Compound, Space group, System, Functional, Remark, Static dielectric constant, lab value
alpha-AlNaO2, R-3m, -, PBE, -, 8.8, -
PbFCl-type ClOY, -, -, LDA, -, 15.1, -
CuS2Sc, P3m1, "-2.4% [0001] uniaxial strain, lateral dimensions fixed", PBEsol, -, 19.2, -
rutile F2Mg, P42/mnm, uniaxial strain ∥ [110]: +1.6%, PBE, -, 5.5, unstrained F2Mg (P42/mnm): static permittivity 5.5
Al2GaIn2P5, R3m, -, r²SCAN, -, 11.1, -
alpha-N3Na, -, under 6 GPa, PBEsol, -, 4.3, N3Na (R-3m) at ambient pressure: static permittivity 6.4
beta-cristobalite O2Si, I-42d, under biaxial strain of +1% in the (001) plane, PBE, -, 3.9, unstrained O2Si (amorphous): static permittivity 3.9 (298 K)
MgS2, P63/mmc, -, r²SCAN, -, 8.4, -
Al4AsP3, Amm2, -, PBE, -, 10.7, -
orthorhombic ZnSiN2, Pna21, "+1.5% uniaxial strain along [100], other dimensions held", PBEsol, -, 9.9, -
1T-S2Sn, -, "(0001) biaxial strain, ε∥ = +2.4%, ε⊥ = 0", PBE+D3(BJ), doubtful, 16.1, "unstrained S2Sn (P-3m1): static permittivity 6.2 (along c, infrared reflectivity)"
Ca2PI, R-3m, +2.4% uniaxial strain along [11-20], PBE, -, 13.5, -